First-principles data

HSE06+D3(BJ) predicts that Hf3Ti2S5Se5 (Cm) (-1% biaxial strain in the (010) plane) has a computed smallest valence-to-conduction band gap at the same k-point of 0.719 eV.